Computed values

Q: What does r²SCAN+rVV10 give for a Ti atom (bonded to 4 Cl, and to O of the surface) of intact adsorbed TiCl4 on TiN(111), with a full layer of O in the places of the next N, and H on one O in three (coverage 1.08 per nm²) (remark: an idealized termination)?
A: The shortest Ti–Cl bond length is 2.24 Å, the Ti-Cl bond length (max) is 2.32 Å, the Ti–O bond length to the surface is 1.90 Å and the perpendicular height above the outermost heavy atom of the adsorbate-free substrate is 2.1 Å.

Task: estimate the r²SCAN+rVV10 result for a Ti atom (in Cl3Ti; bonded to 3 Cl, and to 2 O of the surface) of reacted TiCl4 (split into Cl3Ti (on Al and O) and Cl (on Al)) on clean amorphous Al2O3 (coverage 0.90 × 10¹⁴ cm⁻²) (remark: one small patch, and a learned potential made the glass; other products may be lower).
Answer: shortest Ti–Cl bond length 2.17 Å, Ti-Cl bond length (max) 2.43 Å, shortest Ti–O_surf bond distance 1.84 Å, Ti-O bond length to surface (max) 1.99 Å and perpendicular height above the outermost heavy atom of the adsorbate-free substrate 1.3 Å